(0001) face of bare ruthenium, ordered monolayer of the carboxylic acid C7H6O2 (R-COOH → RCOO* + ½ H2, R = phenyl), coverage 4.54 molecules nm⁻², 2 per surface cell
functional: optB88-vdW on rev-vdW-DF2 geometries
remark: this kind of calculation missed its lab check; such changes were mostly too negative; noisy by about 0.05 eV
work function change upon coating: -1.78 eV

COH(ads) on Mo3Si(110) with Si termination
functional: RPBE//rev-vdW-DF2
remark: the same calculation in rev-vdW-DF2 missed its lab check
formation energy taking CH4(g), H2O(g) and H2(g) as reference states: 2.59 eV

bare TiN(100), reaction [C6H5N]H* + HfCl4 → [C6H5N]HfCl3* + HCl at a full inhibitor layer of aniline (bound by aniline → C6H6N* + ½ H2; 4.5 per nm²), less one molecule per cell,, 1.78 nm² cell, gas at 10 Pa
functional: transition-state theory on optB88-vdW//r²SCAN+rVV10
remark: not checked against measurements; from a constrained structure, not a true saddle; the products lie above the transition state; with estimated vibrations
log10 of the net turnover frequency in s⁻¹ at 150 °C, neglecting competing reactions: -8.8
log10 of the net turnover frequency in s⁻¹ at 250 °C, neglecting competing reactions: -6.8
log10 of the net turnover frequency in s⁻¹ at 350 °C, neglecting competing reactions: -5.5

the gas-phase dissociative ionization e⁻ + C2F5CH=CH2 → CH2CHCF2CF2 + F⁺ + 2 e⁻, parent molecule: 3,3,4,4,4-pentafluoro-1-butene
functional: B2GP-PLYP-D3(BJ)//ωB97X-D3(BJ)
remark: this method's mean absolute error is over its lab check's limit
thermochemical threshold at 0 K: 22.62 eV

monoclinic (P21/c) HfO2 with Ba on 9.38% of the cation sites and compensating vacancies on 4.69% of the O sites, stress-free, one quasi-random Hf29Ba3O61 cell
functional: r²SCAN
mean static dielectric constant at fixed strain: 19.0
smallest principal component of the clamped static dielectric tensor: 16.0
intermediate principal static dielectric constant (strain-clamped): 19.7
ε_max^S (static, largest principal value): 21.4

bare Pt(111), one impact of a neutral 14.3 eV Xe atom, incident at 45° from the normal, on a line that passes 1.31 Å from Pt at the top and 1.61 Å from Pt at the top, slab at 0 K
functional: r²SCAN molecular dynamics
remark: not checked against measurements; one trajectory, not a mean
exit energy of the reflected Xe: 7.86 eV
scattered Xe energy normalized to its incident energy: 54.9 %
angle of reflection θr of Xe relative to the normal: 55 degrees
lab-frame scattering angle of reflected Xe w.r.t. its incident direction: 81 degrees

bare cobalt(0001), tetrakis(dimethylamido)hafnium adsorbed on a full inhibitor layer of (dimethylamino)trimethylsilane (bound by SiMe3(NMe2) → SiC5H14N* + ½ H2; 2.0 per nm²), less one molecule per cell,, in-plane cell area 1.47 nm²
functional: transition-state theory on rev-vdW-DF2//r²SCAN+rVV10
remark: not checked against measurements; with estimated vibrations
Arrhenius activation energy of molecular desorption at 250 °C: 0.90 eV
common logarithm of k_des in s⁻¹ for the molecularly adsorbed species leaving intact at 150 °C: 8.3
common logarithm of k_des in s⁻¹ for the molecularly adsorbed species leaving intact at 250 °C: 10.4
common logarithm of k_des in s⁻¹ for the molecularly adsorbed species leaving intact at 350 °C: 11.8

dissociative ionization channel e⁻ + SnH2I → SnH2⁺ + I + 2e⁻ (gas phase, cation as an ion–neutral complex)
functional: r²SCAN-D4//ωB97X-D3(BJ)
remark: not checked against measurements
thermochemical threshold at 0 K: 9.74 eV

PbTaS2 [P63/mmc, No. 194], after r2SCAN structural relaxation
functional: r²SCAN + SOC
average Fermi velocity: 7.98 ×10⁵ m/s

β-Si3N4, vanadium dopant on a Si site, μ_tot(q = 0) = 1 μB, μ_tot(q = -1) = 2 μB
functional: r²SCAN
mass-weighted displacement ΔQ between charge states 0 and -1: 1.05 amu^½ Å
maximum atomic displacement between charge states 0 and -1: 0.10 Å

an interstitial O2 molecule in amorphous In-Ga-Zn oxide (In:Ga:Zn = 10:1:1), at a site beside a void where it rests at charge 0 as a triplet O2 molecule, with O bonded to Zn at 2.49 Å, and O bonded to no metal
functional: HSE06 (relaxed in HSE06)
remark: a learned potential made the glass; not checked against measurements, and a related check on crystals missed; one site in one model; includes a lasting rearrangement of the glass
correlation energy U: -0.68 eV

Mn-doped m-ZrO2 (P21/c), 3.12 cat% Mn, with 1.56% compensating O vacancies, 0 GPa, Zr31MnO63 quasirandom supercell, single configuration
functional: r²SCAN
remark: not checked against measurements
mean electronic dielectric constant: 4.83

Si0.5Ge0.5(100)-(2×1), with one H on each dimer atom, reaction GeH4 → GeH3* + H* (opening one of the surface's Si-Ge bonds), 1.22 nm² cell, gas at 10 Pa
functional: transition-state theory on rev-vdW-DF2//r²SCAN+rVV10
remark: this method missed its lab check on sticking probabilities; one random arrangement of the alloy; with estimated vibrations
log10 of the net turnover frequency in s⁻¹ at 150 °C, neglecting competing reactions: -18.2
log10 of the net turnover frequency in s⁻¹ at 250 °C, neglecting competing reactions: -14.2
log10 of the net turnover frequency in s⁻¹ at 350 °C, neglecting competing reactions: -11.5
log10 of the net turnover frequency in s⁻¹ at 450 °C, neglecting competing reactions: -9.6

surface reaction Al(CH3)3Cl(ads) + MoO2Cl(ads) → Al(CH3)2Cl(ads) + MoO2(CH3)Cl(ads) on Mo(111)
functional: r²SCAN+rVV10//rev-vdW-DF2
remark: this method puts whole depositions too far uphill
energy change of the surface reaction, each species adsorbed on its own: -1.35 eV

Si [Fd-3m, No. 227], decohesion at a (111) layer of interstitial fluorine atoms, Γ_F = 1.95 nm⁻² (1 per 4 primitive 2D cells), cell charge q = 0, cut between atomic planes spaced by 2.36 Å, post-cleavage state with F on the geometry-optimized surface
functional: r²SCAN
remark: may depend on the slab's thickness; may be a surface state
vacuum-referenced binding energy of the highest occupied state of the F-bearing face: 5.41 eV

AlN [F-43m, No. 216], (111) coherent twin boundary, rotational twin
functional: HSE06 on r²SCAN geometries
remark: not checked against measurements
fault energy per unit area: -91.8 mJ/m²